* Ni3Cu2Ga (P-3m1), (11-20) surface, 7.9 Å film: HSE12s (remark: doubtful: it includes the strain energy of another functional's geometry) γ$_{surf}$ 1.6 J m-2
* Pt7ZnSi2 (I4/mmm), (100) surface, 3.9 Å film: HSE (remark: doubtful: it includes the strain energy of another functional's geometry) γ$_{surf}$ 1.8 J m-2
* monoclinic Au$_{2}$Ag$_{8}$In (C2/m, #12), (001) slab, 18.7 Å slab: PET-OMat-S (machine-learned potential) γ$_{surf}$ 0.9 J m-2
* trigonal GaAl$_{2}$As$_{3}$ (P3m1, #156), (11$\bar{2}$0) slab, 4.0 Å slab: MACE-MPA-0 (machine-learned potential) γ$_{surf}$ 0.6 J m-2
* tetragonal In$_{2}$Ga$_{3}$P$_{5}$ (I$\bar{4}$m2, #119), (100) slab, 5.9 Å slab: PET-OMat-S (machine-learned potential) γ$_{surf}$ 0.7 J m-2
* tetragonal Hf$_{2}$Zr$_{3}$C$_{2}$N$_{3}$ (I4/mmm, #139), (110) slab, 9.2 Å slab: rev-vdW-DF2 (remark: doubtful: it includes the strain energy of another functional's geometry) γ$_{surf}$ 1.9 J m-2
* rhombohedral SrAg$_{2}$Zn (R3m, #160), (11$\bar{2}$0) slab, 6.8 Å slab: r²SCAN+rVV10 (remark: doubtful: the cells may differ in a second way, such as a distortion that only some of them made, so their differences needn't come from the stated change) γ$_{surf}$ 0.9 J m-2
* hexagonal Ru$_{4}$Rh$_{3}$ (P6$_{3}$/m, #176), (0001) slab, 8.5 Å slab: PET-OMat-S (machine-learned potential) γ$_{surf}$ 2.4 J m-2
* tetragonal Sn$_{4}$PSe$_{3}$ (I4/mmm, #139), (100) slab, 11.6 Å slab: GGA-PBEsol γ$_{surf}$ 0.3 J m-2
* monoclinic Pt$_{2}$ZnSi$_{2}$ (C2/m, #12), (110) slab, 12.4 Å slab: GGA-PBEsol γ$_{surf}$ 1.5 J m-2
* tetragonal Sc$_{2}$ZrIn (I$\bar{4}$m2, #119), (100) slab, 6.5 Å slab: GGA-PBEsol γ$_{surf}$ 1.5 J m-2
* Ag5Cu3 (R3m), (11-20) surface, 5.6 Å film: GGA-PBEsol γ$_{surf}$ 1.3 J m-2
* CoCu2Al4 (C2/m), (100) surface, 12.5 Å film: MACE-MPA-0 (machine-learned potential) γ$_{surf}$ 1.1 J m-2
* hexagonal AuCuGa$_{2}$O$_{4}$ (P$\bar{6}$m2, #187), (11$\bar{2}$0) slab, 4.5 Å slab: r²SCAN+D4 γ$_{surf}$ 1.4 J m-2
* monoclinic MoRu (C2, #5), (100) slab, 10.5 Å slab: r²SCAN γ$_{surf}$ 2.8 J m-2
* tetragonal CaSc$_{4}$Zn$_{5}$ (P4/mmm, #123), (101) slab, 9.9 Å slab: DFT-LDA (remark: doubtful: it includes the strain energy of another functional's geometry) γ$_{surf}$ 1.6 J m-2
* tetragonal Nb$_{2}$VAu$_{2}$ (I4/mmm, #139), (001) slab, 7.6 Å slab: HSE (remark: doubtful: it includes the strain energy of another functional's geometry) γ$_{surf}$ 1.6 J m-2
* tetragonal ZrAg$_{4}$ (I4/m, #87), (110) slab, 13.9 Å slab: r²SCAN γ$_{surf}$ 1.3 J m-2
* BaAg4Sb2 (P42/mnm), (100) surface, 12.7 Å film: r²SCAN γ$_{surf}$ 0.5 J m-2
* TaPt2 (Pnma), (001) surface, 8.5 Å film: r²SCAN+D3(BJ) γ$_{surf}$ 2.7 J m-2
* tetragonal Y$_{5}$NiAu$_{4}$ (P4/mmm, #123), (110) slab, 5.0 Å slab: HISS (remark: doubtful: it includes the strain energy of another functional's geometry) γ$_{surf}$ 1.0 J m-2
* TiTaCN (R3m), (11-20) surface, 9.2 Å film: optB88-vdW (remark: doubtful: it includes the strain energy of another functional's geometry) γ$_{surf}$ 3.2 J m-2
* tetragonal Sr$_{3}$MgIn$_{2}$ (P4/mmm, #123), (110) slab, 11.5 Å slab: HSE (remark: doubtful: it includes the strain energy of another functional's geometry) γ$_{surf}$ 0.5 J m-2
* Heusler TiPd$_{2}$Sn (Fm$\bar{3}$m, #225), (110) slab, 9.0 Å slab: r²SCAN γ$_{surf}$ 1.3 J m-2
* Ti2RuCoSi2 (Pmn21), (010) surface, 12.2 Å film: HISS (remark: doubtful: it includes the strain energy of another functional's geometry) γ$_{surf}$ 3.0 J m-2
* monoclinic YMoN$_{3}$ (P2$_{1}$/m, #11), (110) slab, 6.0 Å slab: DFT-LDA (remark: doubtful: it includes the strain energy of another functional's geometry) γ$_{surf}$ 1.2 J m-2
* monoclinic NbWMo$_{2}$C$_{2}$ (P2$_{1}$, #4), (001) slab, 6.1 Å slab: r²SCAN γ$_{surf}$ 3.3 J m-2
* tetragonal Ir$_{5}$ZnAl$_{4}$ (P4/mmm, #123), (101) slab, 11.7 Å slab: r²SCAN γ$_{surf}$ 3.0 J m-2
* U3Si (I4/mcm), (101) surface, 4.8 Å film: MS-B86bl (remark: doubtful: it includes the strain energy of another functional's geometry) γ$_{surf}$ 1.8 J m-2
* monoclinic Ti$_{3}$Zr$_{2}$C$_{2}$N$_{3}$ (C2/m, #12), (100) slab, 13.5 Å slab: GGA-PBEsol γ$_{surf}$ 3.8 J m-2
* orthorhombic BaInP (Pnma, #62), (100) slab, 7.6 Å slab: r²SCAN γ$_{surf}$ 0.8 J m-2
* tetragonal CsNaHgTe$_{2}$ (I$\bar{4}$m2, #119), (100) slab, 4.8 Å slab: HSE γ$_{surf}$ 0.2 J m-2